{"formula": "near-interface O_As in an Al2O3/In0.5Ga0.5As(001) stack with an As-terminated In0.5Ga0.5As surface", "case": "interface 1 (Al2O3 on the upper As-terminated (001) face of In0.5Ga0.5As), 4.4 Å into In0.5Ga0.5As, bonded to 2 Ga + 2 In", "xc": "r2SCAN meta-GGA", "remark": "one site in one model; one charge is only metastable; includes a wider rearrangement of the stack; the same calculation in HSE06 missed its lab check", "transition level above valence band of In0.5Ga0.5As (+1/-1) [eV]": 0.24}